{"compound": "amorphous InGaZnO4 generated with a cooling rate of 270 K/ps", "system": "O atom (bonded to 2 In, 1 Ga and 1 Zn; 3.51 Å from the defect) at an O vacancy holding one H (charge +1; as H on metal; the missing O was bonded to 1 In, 1 Ga and 1 Zn; nearest metals Ga at 1.8 Å, Zn at 1.9 Å, In at 2.2 Å, Zn at 3.2 Å and Ga at 3.2 Å)", "method": "DFT-r2SCAN", "remark": "not checked against measurements; a learned potential made the glass; without the cell's charged background, about 0.2 eV higher per unit of positive charge; with the core hole its sign may differ", "ΔEB(O 1s, initial state) with respect to the pristine-film O average [eV]": 0.17, "initial-state O 1s core-level binding energy shift relative to the same atom in the defect-free structure [eV]": 0.11}
{"compound": "amorphous SiO2", "system": "reaction Si-O + CH3OH → Si-OCH3 + H-O of one molecule with one Si-O bond, at one 1.63 Å bond picked as typical, with the attacked Si bonded to 4 O, and the leaving O to 2 Si at an angle of 126° to the bond", "method": "transition-state theory on r2SCAN+rVV10", "remark": "not checked against measurements; a learned potential made the glass; may be several orders of magnitude too high; the highest of 2 saddles; no tunnelling or back reaction", "log10 of the reaction rate constant k in s⁻¹ at 25 °C, starting from the molecular precursor state beside the bond": -6.1, "log10 per-bond rate (s⁻¹, equilibrated with 1 bar of gas, 25 °C)": -18.4}